Simulation summary

Crystal; Case; Method; Remark; Minimum Y bond length at the lowest-energy domain-wall site [Å]; Bader charge on Y at the lowest-energy domain-wall site [e]; Distance from Y to its nearest bonded neighbor in the preferred domain [Å]; Bader charge on Y in the energetically favoured domain [e]
Y impurity replacing Hf at the 180° DW on (010) in the polar o-phase (Pca2_1) of Hf0.5Zr0.5O2; domains sharing one tetragonal pattern with their polar layers in register, cation types alternating plane by plane along c, charge -1, defect site (0, 0, 0) of the paraelectric parent cell, wall coverage of one defect per 53 Å²; r2SCAN+rVV10; -; 2.20; 2.25; 2.16; 2.25
Y on the Hf sublattice paired with a missing O atom at the 180° ferroelectric domain wall on (100) in polar orthorhombic (Pca2₁) HfO2; tetragonal mode preserved across the wall, polar layers in registry, q = +1, defect pair at (0, 0, 0) and (0.25, -0.25, 0.25) in the nonpolar parent cell, 3-fold coordinated O site, one pair per 51 Å² of wall; r2SCAN+rVV10; the defect changes its form as the wall passes; 2.20; 2.24; 2.10; 2.22